Relaxed structures from a DFT study of interstitial Ar in ScAl7N8 (Cm)

They can include metastable forms and reference structures, such as a clean host or a free molecule. Learned potentials proposed many of the starting structures, and made any amorphous part.

A periodic cell (Al56ArN64Sc8, charge +4, atomic moments summing to 1.4 μB), relaxed in r2SCAN with forces of up to 0.17 eV/Å left:
129
Lattice="-10.0372 -6.3218 -0.0035 10.0372 -6.3218 0.0035 0.0141 -6.3218 10.9645" pbc="T T T"
Al 0.021 -9.469 0.012
N 1.974 -9.481 0.043
N -7.993 -6.322 0.012
Al -4.978 -6.322 0.021
N -3.035 -6.322 0.008
N 2.081 -6.322 0.001
Al 5.049 -6.323 0.029
N 6.991 -6.322 0.004
Al 0.022 -3.175 0.011
N 1.974 -3.163 0.043
Al 2.536 -11.062 0.919
Al -2.504 -11.034 0.891
N -0.636 -10.951 0.941
Al -7.501 -7.903 0.915
Al -2.44 -7.91 0.916
Al 7.532 -7.933 0.894
Al -2.44 -4.734 0.916
N -0.637 -1.693 0.94
N -0.566 -7.991 0.985
Al 2.554 -7.881 0.953
N -5.623 -7.808 0.986
N 4.445 -7.819 0.983
N -5.623 -4.836 0.987
Al 2.554 -4.763 0.953
N 4.445 -4.825 0.982
N -0.566 -4.652 0.985
Al -4.884 -8.024 2.647
Al -4.884 -4.62 2.647
N -3.065 -11.059 2.732
N 1.825 -10.952 2.689
Al -0.077 -10.901 2.668
N -8.213 -8.015 2.685
N -3.043 -7.889 2.734
Al 0.05 -7.892 2.742
Al 5.048 -7.88 2.733
N 6.972 -7.908 2.735
N -3.043 -4.755 2.734
Al 0.05 -4.753 2.742
Al 5.048 -4.765 2.732
Al -0.078 -1.744 2.667
N 1.962 -7.91 2.765
N 1.962 -4.735 2.765
Al 1.754 -12.645 3.33
N -5.425 -6.322 3.401
Al -2.479 -12.644 3.512
N -0.367 -12.644 3.624
Al -7.446 -9.499 3.645
N -5.53 -9.472 3.648
Al -2.497 -9.462 3.639
Al 2.591 -9.467 3.649
Al 7.541 -9.504 3.642
N -0.637 -9.429 3.573
Al -2.405 -6.322 3.64
Al 2.533 -6.322 3.638
N 4.437 -6.322 3.574
N -0.637 -3.215 3.572
N 4.507 -9.494 3.652
N -0.508 -6.322 3.658
N 3.501 -12.646 4.045
N -2.744 -12.643 5.43
Sc -4.903 -12.643 5.466
Al -0.799 -12.643 5.515
Sc -10.009 -9.483 5.485
N -7.92 -9.526 5.489
Al -4.939 -9.5 5.475
N -3.034 -9.457 5.479
Sc 0.029 -9.481 5.488
Al 5.099 -9.465 5.479
N 7.003 -9.509 5.482
N 2.118 -9.439 5.493
Sc -4.946 -6.321 5.541
N -2.914 -6.322 5.474
Al 0.032 -6.322 5.496
N 1.982 -6.322 5.473
Ar 1.74 -12.642 5.893
Al -7.47 -11.138 6.409
Al 7.61 -11.084 6.431
N -5.571 -10.99 6.441
N 4.467 -7.974 6.444
Al -2.427 -7.881 6.427
Al 2.569 -7.827 6.413
Al -2.514 -14.328 6.486
N -0.646 -14.175 6.49
N -0.645 -11.111 6.49
Al -2.514 -10.959 6.486
N 4.528 -10.956 6.49
N -5.51 -8.008 6.486
N -0.555 -7.816 6.462
N -0.555 -4.828 6.461
Al 2.804 -14.759 6.762
Al 2.805 -10.528 6.763
Al -5.004 -14.231 8.234
Al 0.019 -14.215 8.238
N -8.077 -11.077 8.224
Al -5.004 -11.055 8.233
Al 0.019 -11.072 8.238
N 7.006 -11.05 8.242
N -3.032 -7.916 8.237
Al 0.042 -7.88 8.227
N 1.961 -7.889 8.228
Al 0.041 -4.763 8.227
N -3.105 -14.245 8.252
N 1.944 -14.241 8.291
Al 5.131 -11.052 8.275
N -3.106 -11.042 8.252
N 1.944 -11.045 8.291
Al -4.906 -7.914 8.271
N -0.618 -12.643 9.008
N -5.681 -9.469 8.98
N 4.357 -9.496 8.985
N -0.596 -6.322 9.02
Al -2.418 -15.803 9.146
N -0.506 -15.805 9.137
Al -2.509 -12.643 9.12
N 4.529 -12.644 9.136
Al 7.569 -12.644 9.128
Al -2.418 -9.484 9.146
N -0.506 -9.482 9.137
Al 2.48 -15.845 9.209
Al -7.459 -12.643 9.151
N -5.549 -12.643 9.15
Al 2.618 -12.644 9.165
Al 2.482 -9.442 9.21
N -2.969 -15.784 10.946
Sc 0.021 -12.644 10.948
Sc -5.032 -9.485 10.923
N -2.97 -9.505 10.946
Sc 5.006 -9.481 10.927
Sc 10.014 -12.644 10.96

A periodic cell (Al56ArN64Sc8, charge -2), relaxed in r2SCAN with forces of up to 0.11 eV/Å left:
129
Lattice="-10.0372 -6.3218 -0.0035 10.0372 -6.3218 0.0035 0.0141 -6.3218 10.9645" pbc="T T T"
Al -0.025 -9.476 0.036
N 1.978 -9.494 0.015
N -7.837 -6.38 0.002
Sc -0.05 -6.264 0.051
Al -1.003 -3.067 0.095
Sc -9.968 -6.396 0.185
Al -2.492 -11.048 0.923
Al -7.078 -7.897 0.852
Al -2.602 -7.937 0.95
Al 2.516 -7.893 0.94
N -5.226 -7.795 0.897
Al 2.693 -4.772 0.93
Al 2.564 -11.105 0.953
N -0.606 -10.973 0.974
N -0.635 -7.967 0.979
N 4.437 -7.829 0.982
Al 7.183 -7.746 1.014
N -5.566 -4.838 0.98
Al -2.636 -4.82 1.017
N -1.095 -1.491 1.04
N 4.523 -4.921 1.063
N -0.798 -4.657 1.052
Ar 0.955 -2.746 1.261
N -3.076 -11.078 2.743
Al 0.036 -11.126 2.744
N 1.964 -11.03 2.748
N -7.198 -8.046 2.694
Al -0.017 -7.919 2.737
N 1.908 -7.913 2.748
N 1.915 -4.746 2.746
Al -0.234 -13.918 2.773
Al 5.002 -11.058 2.789
Al -5.176 -7.909 2.784
N -3.114 -7.884 2.796
Al 4.928 -7.884 2.798
Al 5.093 -4.812 2.779
N -3.141 -4.734 2.807
Al -0.037 -4.685 2.778
N 6.795 -7.846 2.859
Al 2.456 -12.749 3.531
N -0.628 -9.485 3.531
N -0.695 -3.062 3.53
Al -2.53 -9.476 3.63
Al 2.45 -6.32 3.64
N 4.321 -6.327 3.562
N -5.616 -6.24 3.601
Al -2.588 -12.585 3.744
Al -7.292 -9.566 3.682
Al 2.528 -9.49 3.664
N 4.432 -9.468 3.68
Al 7.47 -9.445 3.659
Al -2.484 -6.335 3.67
N -0.548 -6.301 3.681
N -5.391 -9.631 3.771
N -0.77 -12.473 3.865
Sc 0.005 -15.751 5.432
N 1.948 -12.662 5.467
N -7.965 -9.492 5.462
N -2.978 -9.478 5.538
Sc -0.068 -9.488 5.483
N 2.014 -9.486 5.483
Al 5.022 -9.482 5.509
N 6.978 -9.475 5.519
Sc -5.003 -6.329 5.472
N -2.922 -6.308 5.502
Al 0.021 -6.309 5.529
N 1.97 -6.322 5.509
Sc 4.919 -6.301 5.495
N -3.067 -12.633 5.563
Al 0.008 -12.613 5.56
Al -4.932 -9.508 5.557
Al -2.482 -14.199 6.429
Al 2.549 -14.236 6.394
Al -2.469 -11.088 6.44
Al 2.529 -11.07 6.387
Al 7.608 -11.062 6.421
Al -7.513 -11.039 6.437
N 4.412 -10.986 6.433
N 4.398 -7.993 6.448
Al -2.448 -7.864 6.437
Al 2.516 -7.929 6.428
N -0.603 -14.118 6.486
N -5.636 -10.955 6.508
N -5.609 -8.01 6.457
N -0.569 -7.794 6.517
N -0.548 -4.797 6.473
N -0.595 -11.137 6.551
Al -4.922 -14.219 8.171
N -3.029 -14.212 8.235
Al 0.023 -14.2 8.239
N 1.932 -14.209 8.222
Al 5.004 -14.215 8.214
N -8.1 -11.089 8.25
N -3.112 -11.056 8.229
Al 5.11 -11.067 8.159
N 7.012 -11.07 8.215
Al -5.014 -11.049 8.228
N 1.941 -11.049 8.219
N -3.122 -7.88 8.226
N 1.95 -7.911 8.248
Al -10.01 -11.092 8.262
Al 0.039 -11.032 8.292
Al 0.039 -7.876 8.295
N 4.57 -9.484 8.852
N -5.657 -9.47 9.017
Al -2.557 -9.47 9.029
Al 2.696 -9.493 9.046
Al -2.435 -15.804 9.137
N -0.509 -15.796 9.139
Al 2.483 -15.804 9.12
Al -7.437 -12.665 9.136
N -5.519 -12.646 9.1
Al -2.473 -12.629 9.115
N -0.592 -12.623 9.057
Al 2.546 -12.621 9.119
N 4.453 -12.622 9.108
N -0.591 -6.323 9.117
Al 7.559 -12.635 9.153
N -0.64 -9.453 9.193
N 2.811 -9.543 10.846
N -2.914 -15.826 10.934
Sc 4.981 -15.82 10.946
Al -4.906 -12.62 10.92
N -2.999 -12.626 10.933
Al 4.986 -12.631 10.949
N 6.859 -12.57 10.916
Sc 4.977 -9.567 10.884
N -2.955 -9.491 10.944
N 2.074 -12.634 10.961

A periodic cell (Al56ArN64Sc8, charge -1, atomic moments summing to 0.5 μB), relaxed in r2SCAN:
129
Lattice="-10.0372 -6.3218 -0.0035 10.0372 -6.3218 0.0035 0.0141 -6.3218 10.9645" pbc="T T T"
N 2.145 -9.498 0.025
N -7.943 -6.297 0.002
Al 5.017 -6.302 0.049
N 7.025 -6.34 0.029
Sc 10.008 -6.326 0.024
Al -2.466 -11.037 0.932
Al 7.53 -7.99 0.916
Al -2.544 -7.918 0.919
Al -3.576 -4.806 0.938
N -0.582 -1.77 0.934
Al 2.565 -11.083 0.958
N -0.553 -10.918 0.958
Al -7.458 -7.862 0.977
N -0.668 -7.939 1.022
Al 2.606 -7.865 0.973
N -5.499 -4.867 1.011
Ar -1.511 -4.95 0.998
N 4.461 -4.82 1.028
Al 2.512 -4.747 0.965
N 0.685 -4.615 0.994
N -5.62 -7.819 1.064
N 4.482 -7.78 1.067
Al 0.028 -11.033 2.727
Al 0.009 -7.887 2.743
Al 0.012 -1.667 2.715
Al -4.982 -11.086 2.772
N -3.052 -11.083 2.759
N 1.96 -11.051 2.758
N -8.117 -7.952 2.763
Al -4.97 -7.874 2.781
N -3.076 -7.869 2.771
N 1.935 -7.893 2.763
Al 5.109 -7.907 2.784
N 7.008 -7.93 2.764
Al 0.356 -4.723 2.801
Al 4.872 -11.087 2.914
N -3.301 -4.776 2.862
N 2.22 -4.741 2.986
N -0.611 -9.475 3.544
N -0.614 -3.252 3.504
Al -2.416 -12.658 3.645
N -0.494 -12.667 3.64
Al -2.502 -9.481 3.637
Al 7.531 -9.54 3.636
N -5.735 -6.365 3.591
N 4.496 -6.363 3.601
N -0.497 -6.275 3.647
Al 2.438 -12.676 3.668
Al -7.358 -9.461 3.727
N -5.46 -9.458 3.699
Al 2.535 -9.457 3.674
N 4.435 -9.453 3.704
Al 2.621 -6.361 3.715
Al -2.433 -6.302 3.659
Sc -4.957 -12.658 5.514
N -2.892 -12.657 5.483
Al 0.024 -12.658 5.531
N 1.963 -12.647 5.509
Sc -10.025 -9.477 5.466
N -7.955 -9.463 5.512
Al -4.935 -9.485 5.523
N -2.985 -9.496 5.511
Sc -0.02 -9.494 5.488
N 2.048 -9.493 5.491
Al 5.063 -9.489 5.522
N 7.024 -9.491 5.499
Sc -4.985 -6.333 5.475
N -2.914 -6.337 5.489
Al 0.057 -6.325 5.501
N 2.006 -6.346 5.528
Al -2.423 -14.226 6.437
Al 2.571 -14.228 6.429
Al -7.473 -11.051 6.416
Al 2.551 -11.063 6.422
Al 7.608 -11.087 6.423
N -5.588 -10.974 6.445
N -5.57 -7.989 6.449
Al -2.432 -7.898 6.435
Al 2.555 -7.927 6.424
N -0.553 -14.146 6.507
N -0.564 -11.164 6.496
Al -2.439 -11.092 6.45
N 4.442 -10.988 6.45
N 4.437 -8.01 6.457
N -0.561 -7.809 6.474
N -0.552 -4.835 6.454
N -3.069 -14.247 8.22
N 1.966 -14.192 8.21
N -8.117 -11.074 8.221
Al -5 -11.054 8.207
N -3.098 -11.065 8.242
N 1.968 -11.086 8.239
Al 5.113 -11.069 8.197
N 7.003 -11.075 8.222
Al -4.937 -7.926 8.195
N -3.036 -7.945 8.24
Al 0.029 -7.912 8.242
N 1.931 -7.901 8.208
Al 5.075 -7.936 8.198
Al 0.018 -4.768 8.226
Al 0.05 -14.193 8.32
Al 0.043 -11.091 8.267
N -5.674 -9.477 8.918
Al 2.612 -9.469 9.041
N 4.476 -9.509 8.955
N -0.599 -6.34 9.04
Al -2.452 -15.821 9.147
N -0.544 -15.841 9.127
Al 2.488 -15.79 9.072
Al -7.512 -12.652 9.098
N -5.619 -12.666 9.065
Al -2.545 -12.661 9.143
Al 2.68 -12.663 9.107
N 4.591 -12.656 9.109
Al 7.542 -12.663 9.139
N -0.671 -12.611 9.071
Al -2.466 -9.517 9.191
N -0.511 -9.502 9.199
Sc 4.74 -15.708 10.887
Al -5.183 -12.78 10.892
N -3.315 -12.76 10.897
Sc 0.265 -12.741 10.906
N 2.365 -12.7 10.906
N -3.21 -9.493 10.944
N 2.294 -9.314 10.851
N -3.001 -15.821 10.958
Al 0.078 -15.674 10.953
Al 0.367 -9.457 10.951
Sc 4.915 -9.486 10.959

A periodic cell (Al56ArN64Sc8, charge +1, atomic moments summing to 0.8 μB), relaxed in r2SCAN with forces of up to 0.11 eV/Å left:
129
Lattice="-10.0372 -6.3218 -0.0035 10.0372 -6.3218 0.0035 0.0141 -6.3218 10.9645" pbc="T T T"
Al 0.017 -9.481 0.025
N 1.98 -9.48 0.021
Sc 5.003 -9.482 0.007
N -7.976 -6.328 -0.003
Al -4.988 -6.323 0.028
N -3.052 -6.312 0.025
N 2.065 -6.318 0.007
Al 5.047 -6.323 0.037
N 6.99 -6.324 0.021
N -2.969 -3.156 0.01
Al 0.024 -3.156 0.038
N 1.982 -3.155 0.034
Sc 5.004 -3.154 0.005
Al 2.535 -11.088 0.928
Al -2.49 -11.045 0.931
Al -7.465 -7.882 0.941
Al -2.49 -7.911 0.935
Al 2.544 -7.876 0.934
Al 7.558 -7.912 0.949
Al 2.568 -4.756 0.941
Al -2.469 -4.723 0.943
N -0.613 -10.968 0.967
N -0.614 -7.994 0.968
N -5.587 -7.8 1.002
N 4.427 -7.805 0.993
N -5.62 -4.841 0.978
N 4.447 -4.833 0.991
N -0.585 -4.655 0.978
N -0.594 -1.663 0.987
Al -0.026 -11.067 2.721
N 1.868 -11.094 2.718
Al 5.01 -11.051 2.731
Al -9.93 -7.889 2.708
N -8.043 -7.894 2.745
Al -0.025 -7.895 2.722
N 1.864 -7.864 2.716
Al 0.105 -4.747 2.708
N 1.993 -4.738 2.747
Al -4.985 -11.085 2.751
N -3.075 -11.082 2.755
Al -4.984 -7.865 2.767
N -3.072 -7.872 2.763
Al 5.012 -7.909 2.758
N 6.95 -7.921 2.787
N -3.062 -4.701 2.769
N -0.624 -9.481 3.53
Al 2.38 -9.475 3.488
Al 7.785 -9.442 3.542
N -0.421 -3.156 3.465
N -0.542 -12.659 3.647
Al 2.521 -12.635 3.643
Al -7.44 -9.479 3.645
Al -2.519 -9.48 3.635
N 4.237 -9.462 3.57
N -5.623 -6.286 3.588
Al 2.528 -6.322 3.629
N 4.41 -6.333 3.563
Al -2.451 -12.654 3.659
N -5.52 -9.479 3.657
Al -2.429 -6.303 3.662
N -0.518 -6.301 3.656
Ar 5.979 -10.208 5.187
N -2.922 -12.652 5.499
N 1.937 -12.688 5.469
Al 0.029 -12.648 5.474
Sc 5.017 -12.617 5.544
Sc -9.988 -9.491 5.472
N -7.92 -9.488 5.479
Al -4.98 -9.492 5.504
N -3.007 -9.478 5.499
Sc -0.033 -9.485 5.468
N 2.076 -9.482 5.476
Al 3.962 -9.514 5.521
N 7.886 -9.383 5.539
Sc 5.023 -6.382 5.5
N -2.877 -6.302 5.515
Al 0.075 -6.343 5.484
N 1.994 -6.309 5.473
Al 2.56 -14.248 6.429
Al -2.463 -11.068 6.434
Al -7.466 -11.049 6.428
Al -2.444 -7.89 6.433
Al -2.303 -14.108 6.503
N -0.443 -14.091 6.511
N -0.552 -11.159 6.474
Al 2.309 -11.193 6.532
Al 7.846 -11.15 6.522
N -5.573 -10.999 6.455
N -5.585 -7.996 6.464
N 4.292 -8.006 6.499
N -0.546 -7.818 6.475
Al 2.415 -7.802 6.514
N -0.366 -4.892 6.517
N 4.127 -11.068 6.582
N -3.089 -14.239 8.217
Al -4.979 -11.056 8.223
N -3.067 -11.05 8.243
Al 5 -11.046 8.231
N 6.948 -11.038 8.191
Al -4.978 -7.92 8.232
N -3.07 -7.911 8.236
Al 5.033 -7.947 8.217
Al 0.086 -14.206 8.269
N 1.984 -14.209 8.257
Al -9.918 -11.091 8.277
N -8.03 -11.081 8.265
Al -0.042 -11.087 8.278
N 1.84 -11.092 8.332
Al -0.009 -7.878 8.264
N 1.89 -7.878 8.297
N -0.658 -12.67 9.041
N -5.614 -9.487 9.025
N 4.372 -9.488 9.037
N -0.648 -6.303 9.035
Al -2.431 -15.803 9.124
N -0.506 -15.811 9.137
Al 2.546 -15.803 9.139
N -5.519 -12.663 9.14
Al -2.532 -12.649 9.142
Al 7.508 -12.636 9.131
Al 2.483 -9.489 9.145
Al -7.43 -12.646 9.163
Al 2.592 -12.645 9.168
N 4.508 -12.645 9.158
Al -2.454 -9.476 9.153
N -0.548 -9.475 9.163
N -2.953 -15.801 10.944
Sc 0.005 -12.647 10.958
Sc 10.036 -12.642 10.961

A periodic cell (Al56ArN64Sc8, charge +3, atomic moments summing to 0.7 μB), relaxed in r2SCAN with forces of up to 0.13 eV/Å left:
129
Lattice="-10.0372 -6.3218 -0.0035 10.0372 -6.3218 0.0035 0.0141 -6.3218 10.9645" pbc="T T T"
Al 0.014 -9.474 0.018
N 1.964 -9.475 0.029
N -7.994 -6.322 0
Al -4.989 -6.322 0.027
N -3.039 -6.322 0.007
Al 5.043 -6.322 0.033
N 6.989 -6.322 0.006
Al 0.014 -3.169 0.017
N 1.964 -3.169 0.029
Al 2.538 -11.054 0.897
Al -2.503 -11.036 0.9
N -0.635 -10.96 0.948
Al -7.499 -7.912 0.893
Al -2.446 -7.911 0.921
Al 2.545 -7.881 0.949
Al 7.534 -7.931 0.903
Al 2.545 -4.762 0.948
Al -2.446 -4.733 0.921
N -0.635 -1.684 0.947
N -0.569 -7.991 0.981
N -5.627 -7.81 0.987
N 4.431 -7.816 0.982
N -5.628 -4.835 0.987
N 4.432 -4.827 0.982
N -0.569 -4.652 0.98
N -3.084 -11.057 2.729
Al -0.069 -10.951 2.687
N 1.833 -10.956 2.668
N -8.205 -8.012 2.664
Al -4.904 -7.957 2.681
N -3.041 -7.895 2.725
Al 0.036 -7.9 2.742
Al 5.036 -7.888 2.734
N 6.953 -7.909 2.733
Al 5.036 -4.756 2.734
Al -4.904 -4.688 2.681
N -3.042 -4.75 2.725
Al 0.036 -4.744 2.741
Al -0.069 -1.693 2.686
N 1.951 -7.913 2.761
N 1.951 -4.731 2.76
Al 1.996 -12.645 3.272
Al -2.493 -12.644 3.511
N -5.307 -6.322 3.524
N -0.459 -12.644 3.623
Al -7.447 -9.492 3.638
N -5.537 -9.467 3.645
Al -2.505 -9.464 3.631
N -0.638 -9.45 3.563
Al 2.59 -9.474 3.642
N 4.501 -9.499 3.648
Al 7.532 -9.503 3.633
Al -2.435 -6.322 3.65
N -0.517 -6.322 3.647
Al 2.518 -6.322 3.635
N 4.42 -6.322 3.565
N -0.638 -3.194 3.562
N 3.542 -12.645 4.222
N -2.775 -12.643 5.44
Sc 0.013 -15.797 5.48
Sc -4.928 -12.643 5.466
Al -0.826 -12.643 5.505
N -7.935 -9.52 5.481
Al -4.943 -9.494 5.472
N -3.035 -9.457 5.476
Sc 0.014 -9.49 5.481
Al 5.094 -9.471 5.476
N 7.002 -9.509 5.479
N 2.103 -9.445 5.485
N -2.875 -6.322 5.484
Al 0.011 -6.322 5.487
N 1.971 -6.322 5.471
Sc 5.086 -12.644 5.579
Ar 1.671 -12.642 5.881
Al -7.477 -11.131 6.405
Al 7.611 -11.087 6.431
N -5.579 -10.988 6.443
N 4.459 -7.977 6.446
Al -2.426 -7.878 6.427
Al 2.56 -7.834 6.408
Al -2.531 -14.327 6.484
N -0.665 -14.174 6.493
N -0.665 -11.113 6.493
Al -2.532 -10.96 6.484
N 4.53 -10.924 6.52
N -5.507 -8.041 6.516
N -0.55 -7.822 6.459
N -0.55 -4.82 6.459
Al 2.792 -14.724 6.729
Al 2.793 -10.563 6.73
Al 0.011 -14.215 8.236
Al -9.995 -11.08 8.218
N -8.078 -11.075 8.223
Al 0.012 -11.072 8.236
Al -5.012 -11.05 8.236
N 7.005 -11.048 8.247
N -3.033 -7.918 8.243
Al 0.042 -7.884 8.222
N 1.959 -7.89 8.227
Al 5.026 -7.915 8.239
N -3.11 -14.246 8.256
N 1.939 -14.239 8.278
N -3.11 -11.042 8.256
N 1.939 -11.047 8.278
Al 5.126 -11.042 8.286
Al -4.911 -7.923 8.283
N -0.624 -12.643 9.01
N -5.673 -9.476 9.01
N 4.365 -9.489 9.013
N -0.599 -6.322 9.015
Al -2.421 -15.804 9.148
N -0.509 -15.805 9.139
Al -7.456 -12.643 9.141
N -5.547 -12.643 9.149
Al -2.516 -12.644 9.123
N 4.521 -12.643 9.141
Al 7.562 -12.644 9.128
Al -2.421 -9.483 9.147
N -0.509 -9.481 9.139
Al 2.488 -15.838 9.196
Al 2.611 -12.644 9.159
Al 2.488 -9.449 9.197
N -2.959 -15.788 10.947
Sc -5.023 -9.489 10.944
N -2.96 -9.5 10.947
Sc 5.015 -9.477 10.947
Sc 0.012 -12.644 10.95
N 2.084 -12.644 10.96
Sc 10.015 -12.644 10.957

A periodic cell (Al56ArN64Sc8), relaxed in r2SCAN with forces of up to 0.20 eV/Å left:
129
Lattice="-10.0372 -6.3218 -0.0035 10.0372 -6.3218 0.0035 0.0141 -6.3218 10.9645" pbc="T T T"
N -2.99 -9.498 -0.002
Al 0.028 -9.461 0.04
N 2.053 -9.482 0.031
N -7.938 -6.295 0.006
Al 5.027 -6.303 0.05
N 7.011 -6.339 0.026
Sc -0.016 -0.023 0.022
Al -2.487 -11.051 0.944
Al 7.522 -7.978 0.921
Al -2.518 -7.91 0.908
Al -3.595 -4.808 0.941
N -0.593 -1.768 0.942
Al 2.541 -11.076 0.964
N -0.577 -10.965 0.983
Al -7.452 -7.86 0.981
N -0.594 -7.937 0.962
Al 2.592 -7.874 1
Ar -1.532 -4.862 0.962
N -5.522 -4.842 1
N 4.439 -4.829 1.017
Al 2.506 -4.739 0.975
N 0.671 -4.598 1.008
N -5.616 -7.816 1.061
N 4.457 -7.779 1.063
Al 0.021 -11.046 2.748
Al 0.018 -7.89 2.737
Al 0.006 -1.663 2.724
Al -4.994 -11.083 2.769
N -3.065 -11.082 2.764
N 1.951 -11.049 2.765
N -8.123 -7.95 2.765
Al -4.957 -7.868 2.775
N -3.053 -7.866 2.754
N 1.934 -7.89 2.778
Al 5.097 -7.904 2.787
N 6.996 -7.927 2.763
Al 0.346 -4.719 2.82
Al 4.861 -11.081 2.917
N -3.309 -4.777 2.851
N 2.214 -4.734 2.982
N -0.614 -9.471 3.536
N -0.628 -3.251 3.502
N -0.508 -12.668 3.648
Al -2.506 -9.481 3.636
Al 7.515 -9.538 3.633
N -5.734 -6.365 3.59
N 4.486 -6.357 3.598
N -0.501 -6.277 3.637
Al -2.433 -12.656 3.651
Al 2.438 -12.678 3.672
Al -7.358 -9.452 3.731
Al 2.528 -9.456 3.688
N 4.427 -9.451 3.709
N -5.458 -9.45 3.697
Al 2.615 -6.354 3.724
Al -2.437 -6.297 3.657
Sc -4.973 -12.649 5.516
N -2.909 -12.649 5.486
Al 0.017 -12.65 5.523
N 1.957 -12.643 5.515
N -7.963 -9.457 5.516
Al -4.941 -9.478 5.525
N -2.99 -9.489 5.511
Sc -0.032 -9.489 5.49
N 2.038 -9.491 5.5
Al 5.055 -9.486 5.528
N 7.014 -9.49 5.497
Sc -4.996 -6.33 5.483
N -2.922 -6.332 5.486
Al 0.053 -6.321 5.505
N 1.999 -6.338 5.533
Sc 0.005 -3.156 5.459
Al -2.446 -14.222 6.426
Al 2.556 -14.224 6.441
Al 2.547 -11.057 6.429
Al 7.6 -11.082 6.423
Al -7.477 -11.045 6.421
Al -2.437 -7.892 6.433
Al 2.549 -7.924 6.429
N -0.575 -14.143 6.479
N -0.572 -11.164 6.503
Al -2.449 -11.087 6.452
N -5.592 -10.963 6.453
N 4.439 -10.986 6.462
N -5.587 -7.987 6.463
N 4.434 -8.007 6.464
N -0.566 -7.803 6.477
N -0.559 -4.827 6.46
N -3.059 -14.24 8.224
Al 0.016 -14.184 8.247
N 1.926 -14.191 8.231
N -8.122 -11.075 8.226
Al 5.112 -11.06 8.208
N 7.011 -11.063 8.229
Al -5.006 -11.047 8.214
Al -4.946 -7.921 8.202
N -3.044 -7.936 8.239
Al 0.025 -7.907 8.243
N 1.926 -7.898 8.214
Al 5.079 -7.931 8.201
Al 0.019 -4.755 8.23
N -3.096 -11.061 8.253
Al 0.046 -11.086 8.266
N 1.968 -11.079 8.25
N -5.696 -9.47 8.936
Al 2.615 -9.46 9.05
N 4.48 -9.499 8.969
N -0.602 -6.328 9.047
Al 2.466 -15.796 9.078
Al -7.509 -12.651 9.098
N -5.616 -12.662 9.067
Al 2.667 -12.657 9.103
N 4.573 -12.654 9.121
Al 7.54 -12.657 9.138
N -0.639 -12.628 9.093
Al -2.441 -15.809 9.151
N -0.507 -15.798 9.16
Al -2.538 -12.658 9.151
Al -2.467 -9.504 9.185
N -0.513 -9.503 9.208
Sc 4.775 -15.698 10.889
Al -5.19 -12.774 10.89
N -3.311 -12.752 10.906
N 2.289 -12.738 10.9
N -3.218 -9.474 10.938
N 2.285 -9.317 10.861
Sc 0.261 -12.636 10.951
Sc 4.933 -9.485 10.965
Al 0.368 -9.432 10.953

A periodic cell (Al28ArN32Sc4), relaxed in r2SCAN with forces of up to 0.24 eV/Å left:
65
Lattice="-5.0116 6.3218 5.4805 5.0116 6.3218 -5.4805 -5.0257 6.3218 -5.484" pbc="T T T"
Al -0.046 11.075 -8.223
N -0.614 9.482 -7.42
Al -2.504 9.482 -7.276
Al -2.438 12.684 -7.268
N -0.53 12.66 -7.291
Al 0.049 6.407 -5.465
N 1.929 6.424 -5.503
Al -4.987 9.482 -5.451
Sc 0.01 9.482 -5.474
N 2.076 9.483 -5.483
Al 0.049 12.557 -5.465
N -3.036 9.482 -5.431
Sc -5.023 12.74 -5.438
N -2.894 12.714 -5.441
Sc -5.024 18.867 -5.438
Ar -4.123 15.803 -4.684
N -0.592 7.841 -4.463
Al -2.462 7.868 -4.544
Al 2.568 7.931 -4.548
N -5.587 7.957 -4.547
N -5.588 11.007 -4.547
Al -2.462 11.097 -4.544
N -0.593 11.123 -4.464
Al -2.165 14.182 -4.528
N -5.975 14.189 -4.403
N -5.974 17.418 -4.402
N -3.047 4.737 -2.773
Al -4.949 7.87 -2.799
N -3.074 7.858 -2.757
Al -4.95 11.093 -2.799
N -3.074 11.106 -2.757
N -3.049 14.225 -2.771
Al 0.02 7.92 -2.691
N 1.96 7.924 -2.71
Al 0.019 11.044 -2.691
Al -5.055 14.21 -2.743
Al 0.049 4.779 -2.61
N 1.909 4.775 -2.566
N -5.432 9.481 -2.111
Al -2.596 9.482 -1.955
N -0.625 6.354 -1.883
Al -7.309 9.483 -1.891
N -0.626 12.61 -1.882
Al -2.452 3.16 -1.831
N -0.546 3.16 -1.807
Al -2.502 6.302 -1.835
N -0.662 9.482 -1.793
Al -7.449 12.602 -1.787
N -5.541 12.626 -1.811
Al -2.503 12.66 -1.833
N -7.078 9.483 -0.056
Sc -5.059 9.483 -0.063
N -3.083 6.219 -0.024
N -2.933 9.482 -0.012
N -7.907 12.574 0.039
Al -1.085 9.483 0.082
Al -2.444 4.713 0.932
Al -2.802 7.762 1.043
Al -7.177 11.106 0.953
Al -2.803 11.202 1.042
N -5.291 7.725 1.058
N -5.29 11.24 1.058
N -3.052 4.72 2.77
Al -4.963 7.863 2.871
N -3.104 7.867 2.915
